formula	method	result
vaesite (NiS₂)	GGA-PBEsol	DOS within ~0.4 eV of EF 0.703 states/eV per atom
orthorhombic perovskite AlScO₃	GGA-PBEsol	E_form -3.40 eV atom⁻¹